{"formula": "amorphous Al2O3/amorphous SiO2 heterostructure", "case": "interstitial H (charge -1; 2.2 Å into the amorphous Al2O3 from the interface; nearest its centre are H at 0.0 Å, Al at 1.7 Å and Al at 1.9 Å) in a stack", "xc": "PBEsol on HSE06 geometries", "remark": "atoms' shifts narrowly missed their lab check; one small model of the interface; includes a wider rearrangement of the stack", "defect-induced initial-state ΔEB(O 1s) for one atom at a distance of 2.3 Å from the defect center [eV]": 0.35}
{"formula": "non-crystalline In-Ga oxide of metal composition In:Ga = 1:5", "case": "H that isn't a hydroxyl's at an O vacancy holding one H (charge 0; with one electron trapped on metals)", "xc": "HSE06 on r²SCAN geometries", "remark": "not checked against measurements; a learned potential made the glass; such forms are almost never the stable ones; some sites may ionize in a larger cell; some sites aren't minima in HSE06; some sites have a separate and much higher structure than the next lower charge's", "isotropic ¹H hyperfine constant averaged over the 9 sites coordinated by 1 In and 1 Ga [MHz]": 37}
{"formula": "N diffusion along the coincidence interface of Mo(110) with TiN(001)", "case": "matched at 12:10 surface cells, rotated by 26.2°, TiN strained by -1.9% and -4.1%", "xc": "GGA-PBEsol", "remark": "the same calculation in r2SCAN missed its lab check; an idealized interface", "energy of substitutional N relative to the lowest-energy N configuration there [eV]": 1.39, "excess energy of N on an interstitial site over the most favorable N configuration there [eV]": 0.00}
{"formula": "a-SiO2 at a surface coverage of 4.1 OH/nm²", "case": "reaction O-H* + Si3H8 → O-SiH2(SiH3)* + SiH4 (first ligand exchange), 1.45 nm² cell", "xc": "HSE06-D3(BJ)//r²SCAN+rVV10", "remark": "one patch of a glass that a learned potential made", "E_LUMO − E_vac of the slab after reaction, with any gaseous byproduct removed [eV]": -1.82}
{"formula": "yttrium interstitial in amorphous hydrogenated silicon, 10 at.% hydrogen", "case": "charge +3, Fermi level at mid-gap, mean over cells' lowest sites", "xc": "r²SCAN+rVV10 on r²SCAN geometries", "remark": "not checked against measurements; a learned potential made the glass; the glass settled further in some cells", "insertion energy relative to bulk Y [eV]": -0.42, "solution energy relative to an isolated Y atom [eV]": -4.76}
{"formula": "cobalt metal", "sg": "P63/mmc", "case": "randomly distributed B interstitials, 3.1 per 100 lattice sites, begun with parallel moments, atoms at rest, averaged over directions", "xc": "LDA + Kubo-Greenwood on PBEsol geometries", "remark": "not checked against measurements; the extrapolation to zero broadening is over 20% unsure; functionals differ widely on it", "spin-up residual resistivity (spin parallel to the initial moments) [μΩ-cm]": 11, "single-spin-channel residual resistivity ρ0 (spin antiparallel to the initial magnetisation) [μΩ-cm]": 40}
{"formula": "SiO2 on a 4H-SiC(11-20) substrate", "case": "C vacancy (charge 0; 2.2 Å into the 4H-SiC from the interface; nearest its centre are O at 0.4 Å, Si at 1.9 Å and Si at 1.9 Å) in a stack", "xc": "PBEsol on HSE06 geometries", "remark": "atoms' shifts narrowly missed their lab check; one small model of the interface; atoms move off their sites", "average initial-state C 1s BE shift due to the defect for 2 atoms 3.0 Å from its center [eV]": 0.20, "defect-induced initial-state ΔEB(Si 2p) for one atom at a distance of 3.0 Å from the defect center [eV]": -0.31, "defect-induced initial-state ΔEB(Si 2p) for one atom at a distance of 3.1 Å from the defect center [eV]": 0.37, "defect-induced ΔEB(C 1s) (initial state, one atom 3.1 Å from the defect center, 3rd highest of 3 distinct values there) [eV]": -0.23, "initial-state ΔBE(C 1s) due to the defect (single atom, 2nd highest ΔBE of 3 site types 3.1 Å from defect center) [eV]": -0.03, "initial-state C 1s binding-energy shift caused by the defect (mean over 2 atoms 3.1 Å from the defect's centre, the highest in value of 3 sorts there) [eV]": 0.12}
{"formula": "Al3Ru2", "sg": "I4/mmm", "case": "V_Al–B complex, the lowest of the inequivalent Al sites, B next to 4 Ru and 1 Al", "xc": "r²SCAN", "nearest B–Ru separation [Å]": 2.13, "nearest B–Al separation [Å]": 2.23, "distance from B to the nearest ideal Al lattice site [Å]": 0.70}
{"formula": "V_O–N pair near the amorphous Al2O3/1L MoS2 heterointerface", "case": "1.5 Å into the amorphous Al2O3 from interface 1", "xc": "HSE06+D3(BJ)", "remark": "one site in one model; includes a wider rearrangement of the stack; its depth differs with its charge; not checked against measurements", "binding energy of N relative to a free N atom (positive if bound), charge state +1 before and after binding [eV]": 4.92}
{"formula": "amorphous GeSe", "case": "reaction Ge-Ge + CH3OH → Ge-OCH3 + H-Ge of one molecule with one Ge-Ge bond, at one 2.72 Å bond picked as typical, with the attacked Ge bonded to 2 Se and 1 Ge, and the leaving Ge to 2 Se and 2 Ge at angles of 114°, 115° and 127° to the bond", "xc": "transition-state theory on r²SCAN+rVV10", "remark": "not checked against measurements; a learned potential made the glass; no tunnelling or back reaction", "lg A at 25 °C (prefactor A in s⁻¹, incl. ZPVE contribution)": 14.8, "lg k at 400 °C (rate constant k in s⁻¹, reactant molecule already beside the bond)": 3.6, "lg A at 400 °C (prefactor A in s⁻¹, incl. ZPVE contribution)": 13.5, "lg k at 900 °C (rate constant k in s⁻¹, reactant molecule already beside the bond)": 7.5, "lg A at 900 °C (prefactor A in s⁻¹, incl. ZPVE contribution)": 13.2}
{"formula": "elementary step CH3CH* + O* → CH3C* + OH* on Ir(100)", "xc": "optB88-vdW//rev-vdW-DF2", "remark": "not checked against measurements", "surface reaction energy ΔE, each adsorbate in its own cell [eV]": -0.74}
{"formula": "rutile GeO2", "sg": "P42/mnm", "case": "Ag on Ge's site, charge -1, spin 1, about D2h symmetry, nucleus: O with 2 Ge at 1.82 Å and 1 Ag at 2.04 Å, 2.04 Å from the atom with the most spin, mean of 2 alike", "xc": "r²SCAN on HSE06 geometries", "quadrupolar coupling constant χ of oxygen-17 [MHz]": 8.06, "spin density integrated over the atom's Voronoi cell [electrons]": 0.135}
{"formula": "reaction TiCpCl3* → TiCl3* + (Cp)* on Si-terminated C54-TiSi2(111) precovered with 17.6 Ti per nm²", "case": "1.36 nm² cell", "xc": "rev-vdW-DF2", "remark": "DFT didn't follow the whole path", "Ti–C distance in the transition state, breaking bond [Å]": 2.21, "abs(ν_imag) at the TS, rigid slab [cm-1]": 69, "zero-point vibrational energy correction to the forward reaction barrier [eV]": -0.11}
{"formula": "amorphous Ga-Zn oxide (Ga:Zn = 1:2)", "case": "O atom (bonded to 4 Zn; 3.81 Å from the defect) at interstitial H (charge +1; as a hydroxyl; nearest metals Zn at 2.3 Å, Zn at 2.5 Å, Ga at 2.6 Å, Zn at 2.8 Å and Zn at 2.9 Å)", "xc": "r²SCAN", "remark": "not checked against measurements; a learned potential made the glass; without the cell's charged background, about 0.2 eV higher per unit of positive charge; with the core hole its sign may differ", "ΔEB(O 1s, initial state) with respect to the pristine-film O average [eV]": 0.01, "initial-state ΔBE(O 1s) vs. the same atom without the defect [eV]": 0.11}
{"formula": "α-Al2O3", "sg": "R-3c", "case": "Hf on Al's site next to La on Al's site, in its lowest form at each charge", "xc": "HSE", "remark": "not checked against measurements", "lowest principal value of the force dipole tensor at defect charge q = +1, Fermi level at the top of the valence band (positive when it dilates the crystal) [eV]": 38.2, "intermediate principal component of the defect elastic dipole in charge state +1, Fermi energy at the valence-band maximum, positive for a defect that expands the host [eV]": 49.8, "most positive principal value of the elastic dipole tensor for charge state +1, Fermi level pinned at the VBM (positive for an expansive defect) [eV]": 49.8}
{"formula": "bilayer of GaSe-type Ga2SSe (Se-Ga-Ga-S from the bottom) on HfS2 in AbC AccA stacking", "case": "sites lettered from the bottom, anions in capitals, strained to a common lattice", "xc": "DFT-LDA", "remark": "not checked against measurements", "interlayer separation measured between the facing planes of atoms [Å]": 2.955, "potential step (top vacuum minus bottom vacuum) [mV]": -124.5, "interlayer C-mode frequency (rigid-layer approximation) [cm-1]": 16.0, "rigid-layer LBM frequency [cm-1]": 32.1}
{"formula": "the reaction Al(CH3)Cl* → Al(CH3)* + Cl* on Al/Ru-terminated RuAl(110)", "xc": "optB88-vdW//rev-vdW-DF2", "remark": "the same calculation in rev-vdW-DF2 missed its lab check", "activation energy from the adsorbed reactant [eV]": 0.09}
{"formula": "amorphous mixed oxide of indium, gallium and zinc in the atomic proportions 4:2:3", "case": "Ga atom (neighbours O at 1.82, 1.86 and 1.93 Å; H at 1.56 Å; nearest metal Zn at 2.84 Å; 1.56 Å from the defect) at an O vacancy holding one H (charge -1; as H on metal; the missing O was bonded to 1 In, 1 Ga and 1 Zn; nearest metals Ga at 1.8 Å, Zn at 2.5 Å, In at 2.6 Å, Zn at 3.0 Å and In at 3.5 Å)", "xc": "LAK on r²SCAN geometries", "remark": "such values missed their lab check; a learned potential made the glass; it may ionize in a larger cell; metals trap two of the electrons, and in HSE06 such forms are almost never as stable as charge +1; the sign means little, as η is near 1", "⁷¹Ga QCC (C_Q) [MHz]": 27.3, "EFG tensor asymmetry": 0.90}
{"formula": "rutile-structured SnO2 (110) surface without adsorbates", "case": "etch step *Sn + *OH + HBr(g) → *Sn-Br + H2O(g) (HBr turning OH into H2O; once the site has reacted with 1 HBr), 1.29 nm² cell", "xc": "r²SCAN+rVV10", "remark": "sensitive to the slab's thickness", "Sn–Br distance of the newly created bond at the product geometry [Å]": 2.53}
{"formula": "clean Si(001)-2×1 with rebonded SB steps", "case": "reaction C2H2(g) → C2H2* (addition to dangling bonds; one C atom bonds to each site) at two neighbouring rebonded atoms at a step's foot (bare Si and bare Si), 4.73 nm² cell", "xc": "r²SCAN+rVV10", "remark": "this method missed its lab check on barriers; a barrierless path may exist; a higher saddle may lie on the way; a lower path may exist; a structure isn't fully relaxed; the saddle may be that of another motion; the steps were kept buckled, though a level form with spins is lower in some methods; the surface has already gained unpaired spins", "activation energy from the adsorbed state [eV]": 2.31}
{"formula": "an adlayer of NO on Rh(100)", "case": "1.16 nm² cell", "xc": "rev-vdW-DF2", "surface work function at 0.9 adsorbates/nm² [eV]": 5.49, "mean Bader partial charge summed over each adsorbate, at 0.9 adsorbates per square nanometer [e]": -0.37, "surface work function at 3.4 adsorbates/nm² [eV]": 5.78, "mean Bader partial charge summed over each adsorbate, at 3.4 adsorbates per square nanometer [e]": -0.36, "surface work function at 5.2 adsorbates/nm² [eV]": 5.84, "mean Bader partial charge summed over each adsorbate, at 5.2 adsorbates per square nanometer [e]": -0.34}
{"formula": "MgZn7Se8", "sg": "F-43m", "case": "Cu on Zn's site, an ordered alloy, on the 4b site with 4 Se neighbours at a mean 2.47 Å", "xc": "r²SCAN with HSE06 band edges + a polaron self-interaction correction", "remark": "this method missed its lab check on levels", "zero-phonon transition energy for electron capture by the q = 0 defect [eV]": 1.28, "lattice relaxation energy for electron capture by the 0 charge state [eV]": 0.18, "average phonon energy ⟨ħω⟩ for electron trapping at a defect of charge 0 [meV]": 22, "lower limit on the Huang–Rhys factor for electron capture by a center of charge 0": 8.0, "classical barrier for electron capture by multiphonon emission at a center of charge 0 [eV]": 1.72, "full width at half maximum of the emission band at room temperature for electron capture at charge 0 [eV]": 0.23}
{"formula": "copper (110) (clean starting surface, added sulfur coverage 2.8 nm⁻²)", "case": "recoil ejection of S from the surface, kick along the outward normal to the S atom, which has 5 S-Cu bonds to the surface and is outermost, 0.72 nm² cell at 0 K, one trajectory after a recoil of 5.594 eV", "xc": "r²SCAN molecular dynamics", "S kinetic energy perpendicular to the surface at 9.22 fs [eV]": 4.89, "S kinetic energy perpendicular to the surface at 19.88 fs [eV]": 3.38, "S kinetic energy perpendicular to the surface at 33.39 fs [eV]": 1.82, "S kinetic energy perpendicular to the surface at 48.54 fs [eV]": 1.07, "S kinetic energy perpendicular to the surface at 72.48 fs [eV]": 0.54, "S kinetic energy perpendicular to the surface at 106.46 fs [eV]": 0.27}
{"formula": "reaction MoCp2Cl2* → MoCpCl2* + (Cp)* on Mo(110) precovered with 6.8 Cl per nm²", "case": "1.75 nm² cell", "xc": "optB88-vdW//rev-vdW-DF2", "remark": "the same calculation in rev-vdW-DF2 missed its lab check on clean surfaces' barriers; the path may rise further; any barrier to entering the layer is left out; only an estimate, as no saddle converged", "transition-state energy relative to the gas-phase reactant [eV]": -0.28}